Calculated properties

When TaTiGe2 (Pmmm) is calculated with hybrid DFT (HSE06), the volume is 16 Å³/atom.
We ran r2SCAN+D3(BJ) on ordered Mg0.5Cd0.25Zn0.25Se0.25S0.75 (Cm) and found that its volume is 23 Å³/atom.